DFT results

r2SCAN meta-GGA run on (112)-oriented SrAuZn2Al surface (space group Imm2), Au-terminated, with SrZnAl beneath finished: E_vac − E_F = 3.48 eV
r2SCAN with HSE06 band edges run on Sc2(SeO3)2(SeO4) (space group P21/c), C-for-O substitution (C(O)), Wyckoff 4e, x = 0.27, y = 0.72, z = 0.88 finished: number of unpaired electrons in the -1 charge state = 1, number of unpaired electrons in the -2 charge state = 0.00
r2SCAN meta-GGA run on (100)-oriented Fe7Sn8 surface (space group P2/m), terminated by half a plane of Fe, with Sn beneath finished: E_surf = 0.89 J/m2
r2SCAN meta-GGA run on ilmenite-type ZnSiO3 (space group R-3), (0001) surface, ending in Zn over 3 O finished: outward relaxation of surface Zn atoms relative to the slab center = -0.40 Å